{"compound": "La3RuPt", "space_group": "P21/c", "method": "r²SCAN", "D(E_F) with spin-orbit interaction [per eV per atom]": 0.78, "cohesive energy E_c including the spin-orbit interaction [eV/atom]": 5.22}
{"compound": "Pr3MoO7", "space_group": "P212121", "method": "r²SCAN+U", "average electron effective mass [m_e]": 7.20}
{"compound": "TlAg2NiF8", "space_group": "P2/m", "method": "r²SCAN+U", "average volume of thallium atoms by Bader partitioning [Å³]": 16.0, "average volume of silver atoms by Bader partitioning [Å³]": 17.0, "average volume of nickel atoms by Bader partitioning [Å³]": 9.0, "average volume of fluorine atoms by Bader partitioning [Å³]": 14.7}
{"compound": "Na2BaSiO4", "space_group": "I-42m", "method": "r²SCAN", "modulus of the oxygen nuclear quadrupole coupling e²Qq/h [MHz]": 2.39, "max. NQR freq. (O) [MHz]": 0.702}